| crystal | symmetry | case | method | remark | result |
|---|---|---|---|---|---|
| Ag₄HfSe₂S₂ | P4̄2₁m | - | LDA | - | hole effective mass (harmonic mean over directions) 1.583 m_e |
| HfTiS₄ | Pc | - | GGA-PBEsol | - | hole effective mass (harmonic mean over directions) 0.312 m_e |
| MgGeO₂ | C2/m | - | GGA-PBE | - | hole effective mass (harmonic mean over directions) 1.451 m_e |
| Cs₂KInI₆ | Fm3̄m | biaxially strained by +1.2% in the (001) plane | r²SCAN | doubtful | hole effective mass (harmonic mean over directions) 1.258 m_e |
| B₄N₃P | Imm2 | - | LDA | doubtful | hole effective mass (harmonic mean over directions) 0.450 m_e |
| Mo₂S₃Se | - | 2D sheet, in-plane strain: +2%, biaxial | GGA-PBEsol | - | hole effective mass (harmonic mean over directions) 2.558 m_e; strain energy 11.03 meV per atom; avg. in-plane σ_2D (tension > 0) 3.073 N/m |
| MgPb₂Zn₅Te₈ | P3m1 | - | GGA-PBE | - | hole effective mass (harmonic mean over directions) 0.480 m_e |
| MgZnB₄C₄ | P2/m | - | GGA-PBE | - | hole effective mass (harmonic mean over directions) 0.867 m_e |
| La2Mn2O7 | Fd-3m | - | GGA-PBEsol | - | hole effective mass (harmonic mean over directions) 2.232 m_e; modulus of rigidity (Hill average) 89.77 GPa; Young's modulus (Voigt–Reuss–Hill average) 232.4 GPa; c11 286.4 GPa; c12 139.6 GPa; c44 102.7 GPa |
| PbMg₄SeTe₄ | R3m | - | r²SCAN | doubtful | hole effective mass (harmonic mean over directions) 1.214 m_e |
| GeSi3C4 | P3m1 | -1.5% uniaxial strain along [0001] | GGA-PBEsol | - | hole effective mass (harmonic mean over directions) 0.547 m_e; strain energy 3.966 meV per atom; uniaxial stress (tension positive) -7.765 GPa |
| GeSnO₃ | Amm2 | - | optB88-vdW | - | hole effective mass (harmonic mean over directions) 2.250 m_e |